First-principles data

When the (11-20) CdHgMg2Se4 surface (space group P3m1) (6.4 Å film) is calculated with N12 (remark: doubtful: it includes the strain energy of another functional's geometry), the surface energy σ is 0.27 J/m^2.
When the (110) Be2SeTe surface (space group I-42d) (7.6 Å film) is calculated with SevenNet-l3i5 (machine-learned potential), the surface energy σ is 0.38 J/m^2.
When TaNb4Se2S2 (space group C2/m) is calculated with hybrid DFT (HSE06), the density of states within about 0.4 eV of the Fermi energy is 0.375 states/eV per atom.
When a neutral Hf interstitial in Hf3C2Sb (space group P63/mmc) (36-atom cell) is calculated with MS0, the density of states within about 0.4 eV of the Fermi energy is 0.343 states/eV per atom.
We ran DFT (PBEsol) on the (010) CuGe2Sr2 surface (space group C2/m) (8.7 Å film) and found that its workfunction is 2.91 eV.
When a neutral Pb-on-Se antisite (next to 3 Pb) in a sheet of PbSnSe2 (36-atom cell) is calculated with rVV10 (remark: doubtful), the cell spin magnetic moment is 0.283 Bohr magnetons and the largest on-site spin moment is 0.017 Bohr magnetons.
When the (11-20) surface of Al4PAsSb2 (space group P3m1) (8.3 Å film) is calculated with HISS, the conduction band minimum below the vacuum level is 3.68 eV.
When CoO6PbRu (space group P312) is calculated with CHGNet 0.3.0 (machine-learned potential), the c44 is 17.87 GPa, the polycrystalline Poisson's ratio ν (Hill average) is 0.277, the longitudinal sound speed in the polycrystalline material is 3.150 km/s, the speed of sound (shear waves, polycrystal) is 1.750 km/s and the Debye temperature from elastic constants is 246.2 K.
We ran SevenNet-l3i5 (machine-learned potential) on Cr3Ru4V (space group Im-3m) and found that its Debye temperature from elastic constants is 318.8 K.
We ran DFT (r2SCAN) on ilmenite NiTiO3 (space group R-3) and found that its largest on-site spin moment is 1.643 Bohr magnetons. In the lab, it shows an ordered moment of 2.25 μB (ilmenite, for Ni).
When the (100) B2GaP3 surface (space group Imm2) (6.7 Å film) is calculated with SevenNet-l3i5 (machine-learned potential), the surface energy σ is 1.02 J/m^2.
When S_F in F6GaK2Tl (space group R-3) (1 in 18) is calculated with hybrid DFT (HSE06), the average nearest-neighbor distance at the doped site is 2.471 angstrom and the relative change in mean atomic volume is 2.234 %.
When the (100) Pt3Si surface (space group Pnma) (11.0 Å film) is calculated with DFT (r2SCAN), the workfunction is 5.04 eV.
We ran r2SCAN+D3(BJ)-ATM on N_O (next to 1 Mo, 1 Ti and 1 V) in MoO8TiV2 (space group Immm) (1 in 24) (remark: doubtful: it includes the strain energy of another functional's geometry) and found that its substitutional energy is 2.96 eV.
We ran DFT (r2SCAN) on V4Ru8Ga3Si (space group Pmmm) and found that its atomic volume is 13.2 Å³ per atom.
When Sc4Mo4Cr15Co (space group R3m) is calculated with TM, the density of states within about 0.4 eV of the Fermi energy is 0.930 states/eV per atom.
When Al_Ge in FeGaGe (space group Fddd) (1 in 12) is calculated with MACE-MPA-0 (machine-learned potential), the substitutional energy is -0.50 eV.
We ran DFT (PBEsol) on the (100) AuBi2Ca surface (space group I4/mmm) (7.0 Å film) and found that its mean nearest-neighbor separation is 3.072 angstrom, its vertical distance between the film's topmost and bottommost nuclei is 5.115 angstrom and its shortest nearest-neighbor distance is 2.907 angstrom.
We ran r2SCAN+rVV10 on Ru2RhPt (space group P4mm) (remark: doubtful: it includes the strain energy of another functional's geometry) and found that its formation energy is 0.00 eV atom⁻¹.
We ran DFT (r2SCAN) on AlAu5Zn4 (space group P4/mmm) and found that its cell length a is 3.175 angstrom, its c lattice constant is 15.57 angstrom, its theoretical density is 13.48 g/cm3, its mean nearest-neighbor separation is 2.720 angstrom and its shortest nearest-neighbor distance is 2.718 angstrom.
When Al6CuNi2Rh3 (space group C2/m) is calculated with r2SCAN+rVV10, the formation energy is -0.80 eV atom⁻¹.
When the (110) CaGa3Ru2 surface (space group Cmcm) (18.1 Å film) is calculated with DFT (r2SCAN), the density of states within about 0.2 eV of the Fermi energy is 0.565 states/eV per atom.
We ran DFT (PBEsol) on V_Pu⁰ in Al2Pu (space group Fd-3m) (24-atom cell) (remark: doubtful: the moment doesn't fit the electron count, so bands are partly filled on this k-mesh) and found that its cell spin magnetic moment is 6.129 Bohr magnetons and its largest on-site spin moment is 4.927 Bohr magnetons.
When As_Ti⁰ (5-fold site) in As2ScTi3 (space group I4mm) (30-atom cell, from the pure elements) is calculated with OFR2 (remark: doubtful: it includes the strain energy of another functional's geometry), the energy of formation is 2.38 eV.
We ran DFT (PBEsol) on Ru2Co3Ni5Ag6 (space group P1) and found that its theoretical density is 10.40 g/cm3, its mean nearest-neighbor separation is 2.483 angstrom, its cell length a is 4.839 angstrom, its b lattice parameter is 5.244 angstrom, its c lattice constant is 8.933 angstrom and its average distance between Co and its 12 nearest neighbours is 2.550 angstrom.
We ran MACE-MPA-0 (machine-learned potential) on YSc2GaO (space group Cmcm) and found that its isotropic shear modulus μ (Hill approximation) is 54.55 GPa, its VRH Young's modulus is 136.6 GPa, its maximum phonon frequency at Γ (simulation cell) is 362.9 cm⁻¹, its E_mix (ref. Y3GaO and Sc3GaO, both Cmcm) is 40.77 meV atom⁻¹, its polycrystalline Poisson's ratio ν (Hill average) is 0.252 and its longitudinal sound speed in the polycrystalline material is 5.852 km/s.
When Sb_Ta in HfK3O9Ta2 (space group P-3m1) (1 in 6) is calculated with optB88-vdW, the density of states within about 0.4 eV of the Fermi energy is 0.386 states/eV per atom.
When the (111) delta-chromium surface (6.8 Å film) is calculated with DFT (PBEsol), the workfunction is 4.20 eV. Experiment gives Cr (phase not stated) a work function of 4.5 eV (clean surface in vacuum).
We ran v2-sregTM on Ni substituting for Ge in A15 Mo3Ge (space group Pm-3n) (25% Ni) and found that its density of states within about 0.4 eV of the Fermi energy is 0.587 states/eV per atom.
We ran DFT (PBEsol) on V_Si⁰ (site 2 of 2) in GeO4Si (space group Pmmm) (48-atom cell) (remark: doubtful: the moment doesn't fit the electron count, so bands are partly filled on this k-mesh) and found that its cell spin magnetic moment is 3.285 Bohr magnetons and its largest on-site spin moment is 0.374 Bohr magnetons.
We ran DFT (r2SCAN) on Al4In2PSb5 (space group Aem2) and found that its theoretical density is 4.573 g/cm3, its mean nearest-neighbor separation is 2.601 angstrom, its cell length a is 13.11 angstrom, its b lattice parameter is 8.775 angstrom, its c lattice constant is 12.34 angstrom and its average distance between In and its 4 nearest neighbours is 2.761 angstrom.
We ran PET-OMat-S (machine-learned potential) on the (001) wolframite-type iron vanadate surface (4.8 Å film) (remark: not the ground state) and found that its surface energy σ is 0.62 J/m^2.